Simulation summary

G₀W₀@r2SCAN + r2SCAN relaxation energies run on ferroelectric lithium metaniobate (space group R3c), Ar at an interstitial site (remark: the carriers may be the host's own; a lower state may be missing; a charge may not be stable; the host's gap is unsure; the carriers probably lie mostly on the host's atoms; the guest may have taken a host atom's site; not converged with the cell's size; not checked against measurements) finished: charge-state transition level (3+/2+) referenced to the VBM = 1.41 eV
DD-PBE0 on HSE06 geometries run on monoclinic HfO2 (space group P21/c), Al on Hf's site next to interstitial Cu, charge -1, spin 1/2, about C1 symmetry, nucleus: Hf with 7 O at 2.04 to 2.27 Å, 4.53 Å from the atom with the most spin (remark: this charge is never the stable one) finished: ∫(ρ↑ − ρ↓) dV over the atom's Voronoi cell = 0.015 electrons
HSE06 on r2SCAN geometries run on amorphous Ga-Zn oxide (Ga:Zn = 1:5), Zn atom (neighbours O at 1.93, 1.96 and 1.98 Å; H at 1.76 Å; nearest metal Ga at 2.97 Å; 1.76 Å from the defect) at an O vacancy holding one H (charge 0; as H on metal; the missing O was bonded to 2 Ga and 1 Zn; nearest metals Ga at 1.8 Å, Ga at 1.8 Å, Zn at 1.9 Å, Zn at 3.3 Å and Zn at 3.4 Å) (remark: a learned potential made the glass; it may ionize in a larger cell; this form is never the stable one in HSE06) finished: local s spin magnetization inside the PAW sphere = -0.001 electrons, on-site p spin magnetisation within the PAW radius = 0.002 electrons, d-orbital spin population in the atom's PAW sphere = 0.009 electrons
PBEsol on r2SCAN+rVV10 geometries run on a free-standing (011) film of 8 cation layers cut from polar orthorhombic (Pca21) ZrO2, polar axis c, with 2 × (OH⁻ added on the positive face and H⁺ added on the negative face) per 38 Å² cell (remark: not checked against measurements; includes the effect of the field from its faces' net charge; the bare film is only metastable; it may have no barrier to the lower form; only metastable) finished: formation energy per pair of surface charges from the clean film and H2O (negative when energetically favoured) = -1.590 eV
CCSD(T)//ωB97X-D3(BJ) run on the gas-phase protolysis HfF4 + CH3CH(CH3)OH → Hf(CH3CH(CH3)O)F3 + HF (remark: the same calculation in ωB97M-V missed its lab check on activation energies; the saddle lies below the separated products; its basis overbinds saddles with such heavy atoms, so the barrier is probably too low) finished: activation enthalpy ΔH‡ at 298 K for the singlet pathway from isolated reactants = -19.7 kJ/mol
hybrid DFT (HSE06) run on ordered Hf0.5Zr0.5O2 (space group Pc), Ti incorporated on the Hf sublattice next to H at an interstitial site, polar orthorhombic phase, Hf and Zr in alternate (001) planes, charge -2, spin 1/2, about C1 symmetry, nucleus: O with 1 Hf at 2.02 Å, 1 Ti at 2.12 Å and 1 Zr at 2.13 Å, 2.12 Å from the atom with the most spin finished: ¹⁷O principal hyperfine coupling constant (smallest in magnitude) = -1.96 MHz, oxygen-17 hyperfine interaction tensor eigenvalue with the middle absolute value = 3.96 MHz, principal component of A(¹⁷O) with the largest absolute value = 4.71 MHz, core-polarization contribution to the ¹⁷O isotropic hyperfine coupling constant = 0.52 MHz
HSE06 on r2SCAN geometries run on In-Ga-Zn oxide (amorphous, 3:2:1 metal atomic ratio), Zn atom (bonded to 4 O; to 5 O without the defect; 2.53 Å from the defect) at an O vacancy (charge +2; the missing O was bonded to 2 In, 1 Ga and 1 Zn; nearest metals In at 2.5 Å, Zn at 2.5 Å, In at 2.6 Å, Ga at 3.1 Å and Ga at 3.1 Å) (remark: such values missed their lab check; a learned potential made the glass) finished: ⁶⁷Zn C_Q = -33.4 MHz
r2SCAN+rVV10 run on isolated Au(ads) at step B (triangular microfacet) of Ti(0001) (remark: this method missed its lab check on barriers; the program warned about an electronic state) finished: diffusion barrier for hops on the terrace above the step = 0.124 eV, additional step-edge barrier for hopping down, taken as descent saddle energy minus terrace saddle energy = 0.415 eV, E_ES (exchange), descent saddle relative to terrace saddle = 0.095 eV
r2SCAN+rVV10//rev-vdW-DF2 run on the reaction cyclo[CH(SiCl)CHCHCHCH]* → (Cp)* + SiCl* on Si-terminated HfSi(210) (axes b < c < a) (remark: not checked against measurements) finished: ΔE_r (each adsorbed species calculated separately) = -0.17 eV
DFT-PBEsol run on low-cristobalite SiO2(101) (single-silanol coverage: 4.9 nm⁻²), band of the Al-C stretch of CH3 bonded to Al (mixed with the antisymmetric Al-O stretch of O bonded to two Al and C; one mode per cell) at the reacting site after the step O-SiMe3* + [AlMe2(OiPr)]2 → O-Al2Me3(OiPr)2* + SiMe4 (earlier: SiMe3(NMe2) binds at O-H and loses NMe2 as HNMe2), 1.6 nm² supercell (remark: the product may have lower forms) finished: average interatomic distance in the bonds that stretch = 1.954 Å
harmonic transition-state theory on rev-vdW-DF2 run on the reaction CH3CH2I* → C2H5* + I* on Ru(0001) precovered with 9.8 O per nm², 1.02 nm² cell (remark: this method missed its lab check on clean surfaces' barriers; a structure isn't fully relaxed) finished: base-10 logarithm of the forward reaction rate constant in s⁻¹ at 200 °C = 7.1, base-10 logarithm of the forward reaction rate constant in s⁻¹ at 300 °C = 8.2, base-10 logarithm of the forward reaction rate constant in s⁻¹ at 400 °C = 9.1
r2SCAN ΔSCF run on beta-Ga2O3 (space group C2/m), Al on Ga's site next to Mg on Ga's site, charge -1, on the Ga site with 6 O at 1.94 to 2.08 Å, atom: O with 1 Ga at 1.81 Å, 1 Al at 1.83 Å and 1 Mg at 2.03 Å, 1.8 Å from the defect (remark: such values missed their lab check) finished: oxygen 1s core-electron binding energy minus its value at the same site in the defect-free lattice = -0.93 eV, O 1s core-level shift with respect to the site-averaged pristine bulk value = -1.15 eV, initial-state term of ΔE_B(O 1s) (defective minus perfect crystal, same site) = -1.27 eV, final-state contribution to the O 1s core-level shift relative to the same site in the perfect crystal = 0.34 eV
B3LYP-D4/C-PCM run on fifth intermediate in the aqueous cleavage of the Si-N bond of Si(NH2)2F-N(SiH3)2 (a cluster model of silicon nitride) by H3PO4 with H3O⁺, 3 further explicit waters, etchant at 1 mol/L, its parts already together, associative path; at this point: adduct finished: r(Si–N_leaving) = 1.969 Å
rev-vdW-DF2 run on Al(C2H5)2F(ads) on NiAl(100) with Al termination (remark: some starts fell apart, so it may be short-lived) finished: shortest adsorbate-surface Al-Al bond length = 2.69 Å, shortest C–Al bond length between adsorbate and surface = 2.22 Å, shortest F–Al bond length between adsorbate and surface = 1.83 Å, maximum Al–C bond distance in the adsorbate = 2.19 Å, maximum C-C bond length within the adsorbate = 1.54 Å, d_Al–F of the adsorbed species = 1.89 Å
rev-vdW-DF2 run on 4H-polytype SiC(0001) with every topmost Si atom bearing one OH, ordered monolayer of the silanetriol C10H7F17O3Si (O-H* + R-Si(OH)3 → O-Si(OH)2R* + H2O, R = 1H,1H,2H,2H-perfluorodecyl), areal density 2.44 nm⁻², 1-molecule supercell (remark: not checked against measurements; on the hexagonally stacked one of this polytype's two terraces; the silanes aren't cross-linked) finished: energy of reaction per attached molecule starting from the unfunctionalised substrate and the gas (negative if downhill) = -1.35 eV, grafting energy per unit area from the vapour onto the ungrafted surface (negative = favourable) = -3.3 eV/nm²
DFT (r2SCAN) run on anatase (titanium(IV) oxide), Cu incorporated on the Ti sublattice, N↑ − N↓ equivalent to 2 μB at q = -1 and 1 μB at q = -2 finished: ΔQ (-1/-2) = 2.38 amu^½ Å, maximum ionic displacement between the -1 and -2 charge states = 0.30 Å
DFT (r2SCAN) run on In-Ga-Zn oxide (amorphous, 2:1:2 metal atomic ratio), In atom (neighbours O at 2.03, 2.06, 2.11, 2.24 and 2.46 Å; nearest metal Zn at 3.08 Å), quenched structure 6, no defects (remark: not checked against measurements; a learned potential made the glass) finished: In 1s binding energy shift in the initial-state approximation, relative to the In mean in the pristine film = 0.21 eV
hybrid DFT (HSE06) run on C DB (three Si back bonds) with the DB atom replaced by Sb near the interface of SiO2 on the (0001) and (000-1) faces of 4H-SiC, 4H-SiC(000-1) C-face/SiO2, interface no. 2, 1.0 Å on the semiconductor side (remark: one site in one model; its depth differs with its charge) finished: total spin magnetic moment (q = 0) = 0.00 μB, shortest bond length of the Sb atom, to Si, charge state 0 = 2.429 Å, intrinsic atomic orbital (IAO) partial charge of Sb in charge state 0 = 0.05 e
LDA on PBEsol geometries run on nickel monosilicide (space group Pnma), zinc atoms randomly occupying silicon lattice sites, concentration 6% on the silicon sublattice, 3.1 per 100 sites overall finished: density of states at the Fermi level = 0.25 states/(eV atom)
DFT (r2SCAN) run on B/Lu co-doped zinc-blende AlN (16.7% B and 16.7% Lu, as fractions of cation sites), σ = 0, single SQS configuration, Al32B8Lu8N48 (remark: not checked against measurements) finished: unit-cell edge length a = 4.407 Å
PBEsol (partly with r2SCAN force constants) + T-matrix and Boltzmann transport run on zinc-blende GeSi (space group F-43m), Co on Ge's site, ordered model, neutral, 1 unpaired electron (remark: the same calculation in r2SCAN missed its lab check; leaves out scattering by the defect's spin or reorientation; rough, as its electronic state depends on the k-points; the real, disordered material conducts heat much less well) finished: κ_lat(300 K) at a defect concentration of 1×10¹⁷ cm⁻³ = 107 W/(m K), lattice thermal conductivity at 300 K for a defect concentration of 1 × 10¹⁸ cm⁻³ = 96.0 W/(m K), κ_L at 300 K with 1 × 10¹⁹ defects/cm³ = 68.3 W/(m K), κ_latt(300 K) at a defect concentration of 1×10²⁰ cm⁻³ = 31.5 W/(m K), κ_lat(300 K) at a defect concentration of 1×10²¹ cm⁻³ = 10.6 W/(m K)
r2SCAN molecular dynamics run on rearranged form of amorphous Al2O3 with F, one impact of a neutral 35 eV Ar atom, incident along the normal, aimed at a point 0.1 Å from the middle of the widest gap between the top atoms, on a line that passes 0.39 Å from Al 1.4 Å below the top and 1.55 Å from O 0.9 Å below the top, slab at 0 K (remark: not checked against measurements; one trajectory, not a mean; a learned potential made the glass) finished: number of lost slab bonds between the atoms that remain, after relaxing = 7, new-bond count of the slab between retained atoms, after relaxing = 7
HSE06 ΔSCF on r2SCAN geometries run on tetragonal SrTiO3 (space group I4/mcm), La on Sr's site next to a vacancy of Ti, charge -3, atom: Ti with 6 O at 1.78 to 2.05 Å, 3.9 Å from the defect (remark: such values missed their lab check, which had only other elements) finished: Ti 2p core-level shift (CLS) referenced to the ideal bulk crystal = -0.52 eV
binary-encounter-Bethe (BEB) theory on G0W0 levels//ωB97X-D3(BJ) run on gaseous POI2, name: diiodooxophosphorus (remark: not checked against measurements) finished: total electron-impact ionization cross section at 10 eV = 0.0687 Å², total electron-impact ionization cross section at 12 eV = 1.23 Å², total electron-impact ionization cross section at 15 eV = 3.71 Å², total electron-impact ionization cross section at 20 eV = 7.40 Å², total electron-impact ionization cross section at 30 eV = 11.9 Å², total electron-impact ionization cross section at 50 eV = 14.9 Å²